First-principles data

With GGA-PBE, we obtain for Ba2AlTaO6 in P4/mmm a density of 7.303 g/cm³, a mean distance to the nearest neighbour of 2.148 Å, a lattice constant a of 4.033 Å, a lattice constant c of 8.090 Å and a mean distance from the Ba site to its 12 nearest neighbours of 2.860 Å.
With GGA-PBEsol, we obtain for CuMnO2 in P-1 (at 5 GPa) (remark: doubtful: the gap is so narrow that the bands may be inverted) a hole mass (harmonic mean over directions) of 1.395 m_e.